First-principles data

When an O atom (bonded to 2 In and 2 Ga; 2.80 Å from the defect) at an O vacancy holding one H (charge +1; as H on metal; the missing O was bonded to 2 Ga; nearest metals Ga at 1.8 Å, Ga at 2.0 Å, Ga at 2.7 Å, In at 3.3 Å and In at 3.6 Å) in a-InGaO (In:Ga = 1:2) is calculated with r2SCAN (remark: such values missed their lab check; a learned potential made the glass), the ¹⁷O NMR quadrupolar coupling parameter C_Q is -3.26 MHz and the η (EFG) is 0.64.